Computed values

At the r²SCAN+rVV10 level, a Cl atom (bonded to In; one of 2 alike) of intact adsorbed InCl3 on amorphous SiO2 with a surface OH density of 4.1 nm⁻² (θ = 0.69 nm⁻²) (remark: one small patch, and a learned potential made the glass; the surface is metastable, as it has a lower form) shows a bond distance R(Cl–In) of 2.30 Å and a perpendicular height above the outermost heavy atom of the adsorbate-free substrate of 2.6 Å.